Within SG4, Tl2ZnF4 (I4/mmm) is found to have a calculated minimum direct band gap of 3.548 eV.
Within r²SCAN0, monoclinic SbAs3Te6 (P21/m, monoclinic) ((001) in-plane biaxial strain of +1.2%) is found to have a calculated minimum direct band gap of 1.561 eV.
monoclinic PbGe3Te4 (Pm, monoclinic) was studied in SCAN0 (remark: doubtful: the cells may differ in a second way, such as a distortion that only some of them made, so their differences needn't come from the stated change), where its calculated minimum direct band gap equals 1.788 eV and its median optical transition energy E_med equals 3.280 eV.
Within HSE06+D3, CO2-III (Cmce) (at 6 GPa) is found to have a calculated minimum direct band gap of 9.331 eV and a hole conductivity effective mass (directional harmonic mean) of 2.019 m₀.
Within PBE0, triclinic C9H7As3 (P-1, triclinic) is found to have a calculated minimum direct band gap of 1.857 eV.
Within HSE06 hybrid DFT, SbInF6 (R-3) (remark: doubtful: it relaxed to a cell whose proportions differ from the given one's by over 8%) is found to have a calculated minimum direct band gap of 4.783 eV and a hole conductivity effective mass (directional harmonic mean) of 1.061 m₀.
monoclinic PNO2F6 (C2/m, monoclinic) was studied in DD-PBE0, where its calculated minimum direct band gap equals 9.909 eV.
Within HSEsol, cubic Pb2TiSnO6 (Fm-3m, cubic) is found to have a calculated minimum direct band gap of 3.683 eV.
monoclinic C5H13Cl3N2Zn (P21, monoclinic) was studied in HLE17, where its calculated minimum direct band gap equals 6.343 eV.
Within GW (G₀W₀@HSE06), trigonal Pb2Sn4Se5Te (P3m1, trigonal) is found to have a calculated minimum direct band gap of 0.369 eV.
trigonal Ba2AlGaSn2H2 (P3m1, trigonal) was studied in PBE0, where its calculated minimum direct band gap equals 1.675 eV.
Within PBE0, LiBrF6 (R-3m) is found to have a calculated minimum direct band gap of 5.410 eV.
Within mBJ, tetragonal LuScCu2O2Se2 (P4mm, tetragonal) (-4.5% uniaxial strain parallel to [110]) is found to have a calculated minimum direct band gap of 2.212 eV.
orthorhombic SrYAgSe3 (Cmcm, orthorhombic) ((100) in-plane biaxial strain of +1.5%) was studied in HSE06 hybrid DFT, where its calculated minimum direct band gap equals 2.426 eV.
triclinic C6H8B2Te4 (P-1, triclinic) was studied in DD-PBE0, where its calculated minimum direct band gap equals 3.104 eV.
Within HSE06 hybrid DFT, cubic Rb2PdH6 (Fm-3m, cubic) ((001) in-plane biaxial strain of -0.5%) is found to have a calculated minimum direct band gap of 4.529 eV, a total energy per atom referenced to zero strain of 0.070 meV per atom and a mean in-plane normal stress in the tension-positive convention of -0.132 GPa.
Within DD-r²SCANH, Li2BeSnSe4 (I-4) (at 1.5 GPa) is found to have a calculated minimum direct band gap of 3.331 eV.
Within HSE06 hybrid DFT, monoclinic NaScAs2O7 (C2, monoclinic) is found to have a calculated minimum direct band gap of 5.833 eV.
GeSn2Zn3O6 (P4mm) (at 3 GPa) was studied in DD-r²SCANH, where its calculated minimum direct band gap equals 2.921 eV.
Within HSE06 hybrid DFT, monoclinic ordered GeS0.5Se1.5 (Pm, monoclinic) is found to have a calculated minimum direct band gap of 0.642 eV.
rhombohedral antimony tritelluride (+2.25% [1-100]/[0001] shear strain) was studied in r²SCANh, where its calculated minimum direct band gap equals 0.493 eV.
orthorhombic BT2 (Pnma, orthorhombic) (biaxially strained by +1.5% in the (100) plane, cell otherwise fixed) was studied in GW (G₀W₀@r²SCAN), where its calculated minimum direct band gap equals 5.033 eV.
rhombohedral yttrium oxide iodide (R-3m, rhombohedral) was studied in HSE06+D3(BJ), where its calculated minimum direct band gap equals 3.376 eV.
Within CAM-B3LYP, orthorhombic ordered K0.25Cs0.75I (Cmmm, orthorhombic) is found to have a calculated minimum direct band gap of 7.558 eV.
monoclinic B2SbAs (Cm, monoclinic) (+3% [100] uniaxial strain, lateral dimensions fixed) was studied in GW (G₀W₀@r²SCAN), where its calculated minimum direct band gap equals 1.196 eV.
Within GW (G₀W₀@r²SCAN), orthorhombic HfZr2TiO8 (C222, orthorhombic) ((010) in-plane biaxial strain of +1.5%) is found to have a calculated minimum direct band gap of 4.731 eV.
monoclinic Na2BaPb2Te4 (C2/m, monoclinic) was studied in GGA-PBEsol, where its calculated minimum direct band gap equals 0.642 eV.
C10H10Fe (P21/c) (at 3 GPa) was studied in mBJ, where its calculated minimum direct band gap equals 3.614 eV.
Within HSE06 hybrid DFT, cubic Cs2InBiBr6 (Fm-3m, cubic) ((001) in-plane biaxial strain of -1%) is found to have a calculated minimum direct band gap of 1.181 eV, a hole conductivity effective mass (directional harmonic mean) of 0.099 m₀, a total energy per atom referenced to zero strain of 0.999 meV per atom and a mean in-plane normal stress in the tension-positive convention of -0.392 GPa.
tetragonal SrLi2O2 (I41/amd, tetragonal) was studied in vdW-DF3-opt1, where its calculated minimum direct band gap equals 3.318 eV.
Within HSE06 hybrid DFT, H-type La2Si2O7 (P-1) (+0.8% uniaxial strain along [010]) is found to have a calculated minimum direct band gap of 6.861 eV.
Within HSE06 hybrid DFT, monoclinic Ag2Al2S3Te (C2, monoclinic) (+1.6% uniaxial strain parallel to [001]) is found to have a calculated minimum direct band gap of 2.662 eV, a total energy per atom referenced to zero strain of 0.721 meV per atom and a uniaxial stress (+ tensile, − compressive) of 0.634 GPa.